DFT results

ScAlN2 (space group No. 166) by HSE06 => calculated VBM–CBM gap 1.91 eV
Ta3Ge (space group No. 221) by PBEsol => theoretical density 15.17 g cm⁻³, average nearest-neighbor distance 2.877 Å, unit cell dimension a 4.069 Å, ⟨dNN⟩ (Ta site, 12-fold coordination) 2.877 Å [lab value: Ta3Ge (Fe3P type, I-4): density 14.83 g/cm³ (X-ray density, X-ray powder diffraction)]
Al2PSb (space group No. 160), uniaxial strain ε = -2% along [0001] by PBE => V/N 25.0 Å³ per atom
Ru3Ir (space group P-3m1), +1% biaxial strain in the (11-20) plane by r²SCAN => strain component in the direction normal to (11-20) -0.588 %
LuSe (space group F-43m) by BLYP (remark: doubtful: it includes the strain energy of another functional's geometry) => E − E_rocksalt 199.6 meV atom⁻¹
Ga6P5As (space group No. 25), -0.8% (100) biaxial strain by PBE => unit cell dimension a 3.939 Å, unit-cell parameter b 11.67 Å, c-axis lattice parameter 5.490 Å, theoretical density 4.264 g cm⁻³, average nearest-neighbor distance 2.377 Å, shortest P–neighbor distance in the first coordination shell 2.364 Å
Pb3GeSn2 (space group No. 44) by PBEsol => formation energy 0.22 eV per atom
Sb4S3Se3, sheet by PBE+D3 => calculated minimum direct energy gap 1.207 eV
InGaAsSb (space group No. 6) by r²SCAN => V/N 28.8 Å³ per atom
alpha-Ti (space group P63/mmc) by PBEsol => lowest zone-center optical phonon frequency (negative if imaginary) 128.6 cm⁻¹
indium monoiodide (space group No. 63), uniaxial strain ε = -1.6% along [010] by r²SCAN => first-shell I bond distance (max.) 3.483 Å, average strain perpendicular to the loading direction 0.315 %
Sn3SiGe2 (space group No. 44), +1% (001) biaxial strain by GFN1-xTB (tight binding) => V/N 28.3 Å³ per atom
Mn6GaAgN2 (space group No. 225) by LDA (remark: doubtful) => density of states N(E) averaged over approximately EF ± 0.2 eV 1.241 states/eV per atom, max. atomic spin moment ms 0.652 μ_B
Cd2ZnO3 (space group No. 44) by SevenNet-0+D3(BJ) (machine-learned potential) => lowest zone-center optical phonon frequency (negative if imaginary) 62.05 cm⁻¹
Rb2ThF6 (space group No. 189) by PBEsol => formation energy -3.60 eV per atom
BiGaS3, 2D sheet by PBE+D3(BJ) => calculated VBM–CBM gap 1.78 eV
Mg2ZrTiO6 (space group No. 123) by MACE-MPA-0 (machine-learned potential) => compression modulus 178 GPa
PbGePBr (space group No. 31), +2% (010) biaxial strain, out-of-plane dimension fixed by LDA => E_strained − E_unstrained 5.933 meV atom⁻¹, direction-averaged in-plane stress σip (positive for tension) 1.882 GPa
Pt6Si5 (space group No. 11), uniaxial strain ε = -3% along [010] by SCAN => density of states N(E) averaged over approximately EF ± 0.4 eV 0.142 states/eV per atom
VMoGeSi3 (space group No. 38) by PBE => calculated VBM–CBM gap 0.00 eV
molybdenum(IV) selenide, 2D sheet by LDA => E_vac − E_VBM 5.56 eV
CuCo3 (space group P-6m2) by PBE => V/N 11.1 Å³ per atom
rhombohedral GeSe (space group R3m), +2% biaxial strain in the (0001) plane, other dimensions held by PBE => E_strained − E_unstrained 6.699 meV atom⁻¹, direction-averaged in-plane stress σip (positive for tension) 2.217 GPa
In8TeSSe6 (space group No. 160), -3% (0001) biaxial strain by PBE+D3(BJ) => average electron effective mass 0.11 m0